Formula, Symmetry, Theory, Result
TiAgAuZn, F-43m, r²SCAN, "electrons per atom (filled shells, Zn 3d) 10; band centre from the Fermi level (filled shells, Zn 3d) -7.54 eV"
BiInNbO6, P42nm, r²SCAN, "electrons per atom (filled shells, Bi 6s) 1.5; band centre from the Fermi level (filled shells, Bi 6s) -8.65 eV; electrons per atom (filled shells, Bi 6p) 1.1; band centre from the Fermi level (filled shells, Bi 6p) -4.73 eV; electrons per atom (filled shells, In 5s) 0.5; band centre from the Fermi level (filled shells, In 5s) -5.97 eV"
Ti₃VIr₆, P2₁/m, r²SCAN, "electrons per atom (filled shells, Ti 3d) 2.8; band centre from the Fermi level (filled shells, Ti 3d) -2.67 eV; electrons per atom (filled shells, V 3d) 3.8; band centre from the Fermi level (filled shells, V 3d) -2.41 eV; electrons per atom (filled shells, Ir 5d) 7.9; band centre from the Fermi level (filled shells, Ir 5d) -3.50 eV"
C₁₃H₁₉ClO₃, P-1, r2SCAN+rVV10, "electrons per atom (filled shells, Cl 3p) 5.2; band centre from the valence band top (filled shells, Cl 3p) -2.35 eV"
Tl₃DySb₂S₆, C2/m, r2SCAN+rVV10, "electrons per atom (filled shells, Sb 5p) 2.2; electrons per atom (filled shells, S 3p) 4.6; band centre from the valence band top (filled shells, S 3p) -2.59 eV"
MnSn3, P-1, r²SCAN, "electrons per atom (filled shells, Mn 3d) 5.6; band centre from the Fermi level (filled shells, Mn 3d) -3.11 eV; electrons per atom (filled shells, Sn 5s) 1.6; band centre from the Fermi level (filled shells, Sn 5s) -6.96 eV; electrons per atom (filled shells, Sn 5p) 2.6; band centre from the Fermi level (filled shells, Sn 5p) -3.16 eV"
La₈Co₂Ag₃, C2/m, r²SCAN, "electrons per atom (filled shells, Ag 4d) 9.7; band centre from the Fermi level (filled shells, Ag 4d) -5.20 eV"
C17H13AgClN3O4S, P-1, r2SCAN+rVV10, "electrons per atom (filled shells, Cl 3p) 5.0; band centre from the valence band top (filled shells, Cl 3p) -3.81 eV"
CsK₃I₄, P2/c, r2SCAN+rVV10, "electrons per atom (filled shells, Cs 5p) 6.0; band centre from the valence band top (filled shells, Cs 5p) -6.83 eV; electrons per atom (filled shells, K 3p) 6.0; band centre from the valence band top (filled shells, K 3p) -12.31 eV; electrons per atom (filled shells, I 5p) 5.7; band centre from the valence band top (filled shells, I 5p) -0.51 eV"
AuCrTe₂, R-3m, r2SCAN+rVV10, "electrons per atom (filled shells, Au 5d) 9.7; band centre from the valence band top (filled shells, Au 5d) -3.88 eV; electrons per atom (filled shells, Cr 3d) 4.9; band centre from the valence band top (filled shells, Cr 3d) -2.81 eV; electrons per atom (filled shells, Te 5s) 1.8; band centre from the valence band top (filled shells, Te 5s) -12.01 eV"
Sc₆Fe₂Ir, Immm, r²SCAN, "electrons per atom (filled shells, Sc 3d) 1.9; band centre from the Fermi level (filled shells, Sc 3d) -1.59 eV; electrons per atom (filled shells, Fe 3d) 6.9; band centre from the Fermi level (filled shells, Fe 3d) -2.31 eV; electrons per atom (filled shells, Ir 5d) 8.1; band centre from the Fermi level (filled shells, Ir 5d) -2.88 eV"
La3Pt7Si4, C2/m, r²SCAN, "electrons per atom (filled shells, Si 3p) 2.8; band centre from the Fermi level (filled shells, Si 3p) -4.01 eV"
EuGe2I6, C2/m, r2SCAN+rVV10, "electrons per atom (filled shells, I 5p) 5.2; band centre from the valence band top (filled shells, I 5p) -3.85 eV"
CuSnSbO₆, P4₂nm, r²SCAN, "electrons per atom (filled shells, Sb 5s) 0.7; band centre from the valence band top (filled shells, Sb 5s) -8.34 eV; electrons per atom (filled shells, Sb 5p) 1.0; band centre from the valence band top (filled shells, Sb 5p) -4.81 eV; electrons per atom (filled shells, O 2p) 5.0; band centre from the valence band top (filled shells, O 2p) -2.74 eV"
Ni₂PtTe₆, C2/m, r2SCAN+rVV10, "electrons per atom (filled shells, Te 5p) 4.2; band centre from the Fermi level (filled shells, Te 5p) -3.71 eV"
MgRhAuIn, P4mm, r²SCAN, "electrons per atom (filled shells, In 5p) 2.3; band centre from the Fermi level (filled shells, In 5p) -4.02 eV"
CaInIrO₆, P-31c, r²SCAN, "electrons per atom (filled shells, O 2p) 4.9; band centre from the Fermi level (filled shells, O 2p) -2.76 eV"
HfRu2IrB, P4/mmm, r²SCAN, "electrons per atom (filled shells, Hf 5d) 2.7; band centre from the Fermi level (filled shells, Hf 5d) -3.00 eV; electrons per atom (filled shells, Ru 4d) 7.3; band centre from the Fermi level (filled shells, Ru 4d) -2.81 eV; electrons per atom (filled shells, Ir 5d) 7.8; band centre from the Fermi level (filled shells, Ir 5d) -3.72 eV"
K₂U₂O₇, Imma, r²SCAN, "electrons per atom (filled shells, O 2p) 4.6; band centre from the valence band top (filled shells, O 2p) -2.13 eV"
RbYMgTe₃, P2₁/m, r2SCAN+rVV10, "electrons per atom (filled shells, Rb 4p) 6.0; band centre from the valence band top (filled shells, Rb 4p) -10.98 eV; electrons per atom (filled shells, Y 4d) 1.8; electrons per atom (filled shells, Te 5s) 1.8; band centre from the valence band top (filled shells, Te 5s) -10.09 eV; electrons per atom (filled shells, Te 5p) 5.0"
C18H12N2O6, P-1, r2SCAN+rVV10, "electrons per atom (filled shells, N 2p) 1.9; band centre from the valence band top (filled shells, N 2p) -8.05 eV"
NaCr₃V₂Se₈, C2/m, r²SCAN, "electrons per atom (filled shells, Cr 3d) 4.7; band centre from the valence band top (filled shells, Cr 3d) -2.32 eV; electrons per atom (filled shells, V 3d) 3.7; band centre from the valence band top (filled shells, V 3d) -1.84 eV; electrons per atom (filled shells, Se 4p) 4.7; band centre from the valence band top (filled shells, Se 4p) -3.10 eV"
Ti₂Nb₂VB₆, Cmmm, r²SCAN, "electrons per atom (filled shells, Ti 3d) 2.9; band centre from the Fermi level (filled shells, Ti 3d) -2.12 eV; electrons per atom (filled shells, Nb 4d) 4.1; band centre from the Fermi level (filled shells, Nb 4d) -2.71 eV; electrons per atom (filled shells, V 3d) 3.8; band centre from the Fermi level (filled shells, V 3d) -2.61 eV"
La₂Pd₄GaP₃, P-4m2, r²SCAN, "electrons per atom (filled shells, La 5d) 2.1; band centre from the Fermi level (filled shells, La 5d) -2.82 eV; electrons per atom (filled shells, La 4f) 0.2; band centre from the Fermi level (filled shells, La 4f) -2.06 eV; electrons per atom (filled shells, Pd 4d) 9.2; band centre from the Fermi level (filled shells, Pd 4d) -3.72 eV"
Ru2ZrSi, Fm-3m, r²SCAN, "electrons per atom (filled shells, Ru 4d) 7.5; band centre from the valence band top (filled shells, Ru 4d) -3.00 eV; electrons per atom (filled shells, Zr 4d) 3.0; band centre from the valence band top (filled shells, Zr 4d) -3.57 eV; electrons per atom (filled shells, Si 3p) 2.7; band centre from the valence band top (filled shells, Si 3p) -4.65 eV"
NaMg₂V₃O₁₀, P-1, r²SCAN, "electrons per atom (filled shells, V 3d) 2.9; band centre from the valence band top (filled shells, V 3d) -3.19 eV; electrons per atom (filled shells, O 2p) 4.9; band centre from the valence band top (filled shells, O 2p) -2.16 eV"
CsYGeI₆, P312, r2SCAN+rVV10, "electrons per atom (filled shells, Cs 5p) 6.0; band centre from the valence band top (filled shells, Cs 5p) -7.61 eV; electrons per atom (filled shells, Y 4d) 1.8; electrons per atom (filled shells, Ge 4s) 2.0; band centre from the valence band top (filled shells, Ge 4s) -6.05 eV; electrons per atom (filled shells, Ge 4p) 1.8"
Ba₃Y₂O₆, I4/mmm, r²SCAN, "electrons per atom (filled shells, Ba 5p) 5.9; band centre from the valence band top (filled shells, Ba 5p) -11.08 eV; electrons per atom (filled shells, Y 4d) 1.4; band centre from the valence band top (filled shells, Y 4d) -1.81 eV; electrons per atom (filled shells, O 2p) 5.2; band centre from the valence band top (filled shells, O 2p) -1.27 eV"
Ca₂VO₄Cl, Pbcm, r²SCAN, "electrons per atom (filled shells, V 3d) 3.0; band centre from the valence band top (filled shells, V 3d) -3.17 eV; electrons per atom (filled shells, O 2p) 5.0; band centre from the valence band top (filled shells, O 2p) -2.06 eV; electrons per atom (filled shells, Cl 3p) 5.8; band centre from the valence band top (filled shells, Cl 3p) -1.20 eV"
Cd₂AlTaO₆, P2₁/c, r²SCAN, "electrons per atom (filled shells, Cd 4d) 9.9; band centre from the valence band top (filled shells, Cd 4d) -6.55 eV; electrons per atom (filled shells, Al 3p) 0.7; band centre from the valence band top (filled shells, Al 3p) -4.13 eV; electrons per atom (filled shells, Ta 5d) 2.4; band centre from the valence band top (filled shells, Ta 5d) -3.97 eV"
Y₁₂Fe₃In₂, I4/mmm, r²SCAN, "electrons per atom (filled shells, Y 4d) 2.0; band centre from the Fermi level (filled shells, Y 4d) -1.35 eV; electrons per atom (filled shells, Fe 3d) 6.7; band centre from the Fermi level (filled shells, Fe 3d) -2.33 eV; electrons per atom (filled shells, In 5s) 1.2; band centre from the Fermi level (filled shells, In 5s) -5.61 eV"
Y₂NbPt₃Si₄, P-4m2, r²SCAN, "electrons per atom (filled shells, Si 3p) 2.9; band centre from the Fermi level (filled shells, Si 3p) -3.97 eV"